DFT results

Y2Pd3RhGe4 in C222, In-for-Pd substitution (InPd) (4-fold site), 1 in every 9 substituted by HSE06 hybrid DFT → substitution energy 1.85 eV
VO in P4/nmm, (001) surface, 8.9 Å film by mBEEF → density of states within about 0.2 eV of the Fermi level 0.408 states/eV per atom, spin polarisation near the Fermi level 30.12 %, largest spin moment on one atom 1.575 μB